1. β-B3Si, rhodium incorporated on the silicon sublattice (site 1 of 2), 1 out of 8: r2SCAN substitutional energy 1.22 eV
2. MgZn5S4Se2 (P3m1, no. 156), iodine incorporated on the selenium sublattice (next to 3 Mg and 1 Zn), 1 out of 6: PBEsol substitutional energy 1.90 eV
3. Zn3SSe2 (Cm, no. 8), arsenic incorporated on the selenium sublattice (site 1 of 4), 1 out of 12: r2SCAN substitutional energy 2.26 eV
4. benitoite-type BaSi4O9, zinc incorporated on the silicon sublattice (6-fold site), 1 out of 8: PBEsol substitutional energy 8.43 eV
5. Y2CrFe (R3m), Ni substituting for Cr, 1 in 7: HSE06 substitutional energy -1.56 eV
6. bcc Fe (Im-3m), Ge substituting for Fe, 1 in 32: PBEsol substitutional energy -0.62 eV
7. Hf2NbSb (P4/mmm), Zr substituting for Nb, 1 in 8: r2SCAN+SOC substitutional energy 0.03 eV
8. Zr2TiNbN4 (P4mm, no. 99), carbon incorporated on the nitrogen sublattice (next to 4 Nb, 1 Ti and 1 Zr), 1 out of 16: PBEsol (remark: doubtful) substitutional energy 1.14 eV